compound; space group; case; theory; result
Al₆P₃AsSb₂; #156; at the lattice parameters of Ga₆P₃AsSb₂; evGW@r²SCAN; theoretical band gap 1.14 eV
Ni₂PdSn₂; #156; +1% (0001) biaxial strain; DFT-r2SCAN; "lattice constant a 4.270 Å; lattice constant c 5.238 Å; density 9.259 g/cm³; mean distance to the nearest neighbour 2.549 Å; shortest distance from Sn to its first shell of neighbours 2.469 Å; longest distance from Sn to its first shell of neighbours 2.885 Å"